Simulation summary

* In6AsSb5 [P-4m2]: DFT-PBE a-axis lattice constant 4.660 angstrom, lattice parameter c 19.56 angstrom